compound	symmetry	case	functional	remark	result
Mg$_5$CaAs$_4$	P$\bar{3}$m1	(11$\bar{2}$0) surface plane, 6.4 Å film	PBEsol+D3(BJ)	-	electron affinity 4.0 eV
MgLiCl$_2$Br	P2$_1$/m	(010) surface plane, 7.5 Å film	PBEsol	-	electron affinity 2.6 eV
A15 InNb$_3$	-	vanadium atom occupying an indium lattice site, 1 in 8	MS1	doubtful: it includes the strain energy of another functional's geometry	substitution energy -0.2 eV
CaV2Ga4	I4/mmm	(101) surface, 12.1 Å film	r2SCAN	-	work function 4.7 eV
NbW2	P-3m1	-	r2SCAN	-	density of states within about 0.2 eV of the Fermi level 0.416 states/eV per atom; mean Fermi velocity 8.133 10⁵ m/s
Rh$_2$O$_3$(II)	-	(010) surface plane, 7.7 Å film	PET-OMat-S (machine-learned potential)	-	surface energy 1.4 J/m2
Zn$_2$IrTi	F$\bar{4}$3m	(110) surface plane, 12.9 Å film	optB88-vdW	doubtful: it includes the strain energy of another functional's geometry	surface energy 1.6 J/m2
Mo$_2$VC$_2$	R$\bar{3}$m	(11$\bar{2}$0) surface plane, 10.3 Å film	LDA	-	work function 4.5 eV
RuV$_7$	Im$\bar{3}$m	neutral vanadium antisite on the ruthenium site, 32-atom cell	HSE06	-	density of states within about 0.4 eV of the Fermi level 1.058 states/eV per atom
Y$_6$AsN$_2$S$_2$	C2/m	(110) surface plane, 10.6 Å film	r2SCAN	-	surface energy 1.1 J/m2
SnAg$_6$Sr$_2$	P$\bar{3}$m1	-	r2SCAN	-	energy of formation -0.2 eV/atom
Cd2SnS4	I-4	-	r2SCAN	-	hole mass (harmonic mean over directions) 0.502 m_e
Cu$_2$Ag	I4/mmm	(110) surface plane, 9.6 Å film	HSE06	doubtful: it includes the strain energy of another functional's geometry	surface energy 1.1 J/m2
Ir$_2$YP$_2$	-	(100)-oriented film, about 8 Å thick (on the ordered crystal's own axes), with Co for the outermost Ir	r2SCAN	-	density of states within about 0.2 eV of the Fermi level 0.481 states/eV per atom
Pb$_5$GaSTe$_5$	P1	close pair	HSE06	-	calculated widest gap near the Fermi level 0.322 eV; calculated gap between filled and empty levels 0.322 eV
ZrCo$_6$Si$_4$	P$\bar{6}$m2	neutral vacancy on the cobalt sublattice ($\mathrm{V_{Co}}$) (12-fold site), 33-atom cell	r2SCAN	-	density of states within about 0.4 eV of the Fermi level 0.593 states/eV per atom
Hf5Zn	Cmmm	(010) surface, 6.5 Å film	r2SCAN+SOC	-	density of states within about 0.2 eV of the Fermi level 1.810 states/eV per atom
Mg3Hf2TaN6	C2/m	(100) surface, 13.3 Å film	r2SCAN+SOC	-	work function 2.1 eV
FeSN	Pmn2$_1$	-	r2SCAN+SOC	-	net moment 0.3 μB/atom
Ru2CuAl3	Cmmm	-	vdW-DF-cx	-	density of states within about 0.2 eV of the Fermi level 0.318 states/eV per atom
Ta2NbW3	Cmmm	-	r2SCAN+SOC	-	density of states within about 0.4 eV of the Fermi level 0.731 states/eV per atom
AlCo$_2$Ta$_2$	P4/mbm	gallium atom occupying an aluminum lattice site ($\mathrm{Ga_{Al}}$), 1 in 6	TASK	-	density of states within about 0.4 eV of the Fermi level 0.523 states/eV per atom
B11 AuTi	P4/nmm	lead atom occupying a titanium lattice site ($\mathrm{Pb_{Ti}}$), 1 in 16	r2SCAN	-	lattice constant a 3.341 Å; lattice constant c 6.124 Å; mean distance from the doped site to its 14 nearest neighbours 3.054 Å; change in volume per atom 1.539 %
Ti$_2$CuO$_5$	C2/c	neutral vacancy on the oxygen sublattice ($\mathrm{V_{O}}$) (2-fold site), 32-atom cell, from the pure elements	MACE-MPA-0 (machine-learned potential)	-	defect formation energy 3.2 eV